{"compound": "ligand-exchange intermediate for ScBr3(g) + TiCl4(g) → ScBr2Cl(g) + TiBrCl3(g)", "system": "singlet spin state, old bonds retained alongside the new", "method": "ωB97X-D3(BJ)", "Sc-Br distance (bond that the reaction breaks) [Å]": 2.58, "Sc-Br Mayer bond order (bond that the reaction breaks)": 0.58, "Ti-Cl distance (bond that the reaction breaks) [Å]": 2.54, "Ti-Cl Mayer bond order (bond that the reaction breaks)": 0.53, "Sc-Cl distance (bond that the reaction forms) [Å]": 2.39, "Sc-Cl Mayer bond order (bond that the reaction forms)": 0.66}